DFT results

- Ta4Nb4Mo intermetallic, (110) slab, roughly 14 angstroms thick, using the ordered phase's crystallographic axes: PBEsol density of states within about 0.2 eV of the Fermi level 1.212 states/eV per atom
- Y2CI2 (R-3m), N substituting for C, 1 in 7: r²SCAN+rVV10 substitution energy -2.26 eV
- Co4Ga3Ge (P4/mmm), (110) surface, 10.0 Å film: HSE12 (remark: doubtful) work function 4.16 eV
- PdGeS4 (P2/m): rev-vdW-DF2 density of states within about 0.4 eV of the Fermi level 0.135 states/eV per atom
- FeAl5 intermetallic (Pmma), (001) slab, t_film = 20.8 Å: r2SCAN mean distance to the nearest neighbour 2.486 Å, distance between the film's outermost nuclei 20.03 Å, shortest distance between two atoms 2.415 Å
- HgSbAs (P3m1), Si dopant on a Sb site, 1/9 substitution: HSE06 (remark: doubtful) density of states within about 0.4 eV of the Fermi level 0.232 states/eV per atom
- titanium aluminum carbide Ti5Al2C3 (R-3m): PBEsol density of states within about 0.4 eV of the Fermi level 0.355 states/eV per atom
- Sc2IrCrO8 (Cmmm): r2SCAN density of states within about 0.4 eV of the Fermi level 0.291 states/eV per atom, spin polarisation near the Fermi level 60.09 %, largest spin moment on one atom 1.384 μB
- Ag2CuPS4 (Aem2): HSE06 theoretical band gap 2.34 eV
- CuGaSiSe4 (I-4), neutral Si vacancy, 35-atom cell, from the pure elements: vdW-DF-C09 (remark: doubtful: it includes the strain energy of another functional's geometry) formation energy 2.70 eV
- YNiSi (I41md), neutral Ni vacancy, 30-atom cell: r2SCAN density of states within about 0.4 eV of the Fermi level 0.660 states/eV per atom
- Rb4Hg2O (C2/m): vdW-DF3-opt1 theoretical band gap 0.00 eV
- alpha-cristobalite GeO2 (P4_12_12), (001) slab, t_film = 10.8 Å: r2SCAN surface energy 1.69 J/m2
- uranium bismuth nitride U2BiN2 (I4/mmm), (101) slab, t_film = 3.7 Å: LDA magnetic moment 0.60 μB/atom
- Ti2ZnAl intermetallic (P4/mmm), (110) slab, t_film = 3.9 Å: r2SCAN mean distance to the nearest neighbour 2.647 Å, distance between the film's outermost nuclei 1.920 Å, shortest distance between two atoms 2.551 Å
- KRb4AuO2Te (P4/mmm): r2SCAN shear modulus (Hill average) 10.52 GPa, Young's modulus (Hill average) 27.32 GPa, elastic constant C11 41.22 GPa, elastic constant C12 7.60 GPa, elastic constant C13 14.02 GPa, elastic constant C33 53.20 GPa
- orthorhombic SiS2, Sb dopant on a Si site, 1/12 substitution: r2SCAN theoretical widest gap near the Fermi level 1.860 eV, theoretical gap between filled and empty levels 0.721 eV
- Ti2Ag3 intermetallic (I4/mmm): HSE06 density of states within about 0.4 eV of the Fermi level 0.475 states/eV per atom, spin polarisation near the Fermi level 4.54 %, largest spin moment on one atom 1.018 μB
- tetragonal SrTiO3 (I4/mcm): G0W0+BSE binding energy of the lowest direct exciton 0.400 eV, refractive index at 589 nm with excitons 2.404 [lab value: SrTiO3 (Pm-3m): refractive index 2.49 (average index)]
- Fe2CoPt intermetallic (I-4m2): PBEsol magnetic moment 1.80 μB/atom
- Cs3Cl2Br (P-3m1), (11-20) slab, t_film = 12.4 Å: HISS theoretical band gap 5.41 eV
- strontium zinc arsenide SrZn2As2, (100) slab, thickness ≈ 8 Å, indices referred to the ordered cell, P substituted for the outermost As: PBEsol (remark: doubtful: the gap is so narrow that the bands may be crossed or inverted) theoretical smallest direct gap 0.092 eV
- indium sulfide In3S4 (I4_1/amd), Na dopant on an In site (6-fold site), 1/12 substitution: r2SCAN (remark: doubtful: it includes the strain energy of another functional's geometry) substitution energy -2.47 eV
- strontium silver arsenide SrAg6As2 (P4/mmm), neutral vacant As site, supercell size: 36 atoms, reference: pure elements: r2SCAN formation energy 0.77 eV
- hafnium iron nickel silicide HfFeNiSi2 (I-4m2): r2SCAN density of states within about 0.2 eV of the Fermi level 0.477 states/eV per atom, shear modulus (Hill average) 114.5 GPa, Young's modulus (Hill average) 288.5 GPa, elastic constant C11 322.9 GPa, elastic constant C12 139.8 GPa, elastic constant C13 130.0 GPa
- Sb2AsTe2 (C2/m): r²SCAN+D3(BJ) formation energy -0.05 eV/atom
- Sc4Pt2AuAg (R-3m), neutral Pt-on-Au antisite, 32-atom cell: r2SCAN density of states within about 0.4 eV of the Fermi level 0.655 states/eV per atom
- SrLaNiO4 (I4mm), (100) surface, 9.5 Å film: HSE12 theoretical band gap 0.00 eV
- Rh2Au3Zn4 (P-3m1), (10-10) surface, 14.8 Å film: r²SCAN+D3(BJ)+SOC density of states within about 0.2 eV of the Fermi level 0.330 states/eV per atom
- scandium rhodium silicide ScRh2Si (I4/mmm), (100) slab, t_film = 4.1 Å: HSE06 (remark: doubtful: it includes the strain energy of another functional's geometry) surface energy 1.53 J/m2
- Ir3Pt intermetallic (P4/mmm), Pd dopant on a Pt site, 1/8 substitution: r2SCAN substitution energy 0.11 eV
- Nb6Mo5Pt intermetallic (Immm), (001) slab, t_film = 20.3 Å: r2SCAN density of states within about 0.2 eV of the Fermi level 0.651 states/eV per atom